Calculated properties

## scission of surface-bound CHC into surface-bound CH and a carbon adatom on the Al/Sc termination of Al₃Sc(111)
harmonic transition-state theory on RPBE//rev-vdW-DF2 results
remark: an adsorbed atom has sunk below the surface
base-10 logarithm of the per-site reverse rate constant in s⁻¹ at 300 °C and unit coverages: 1.1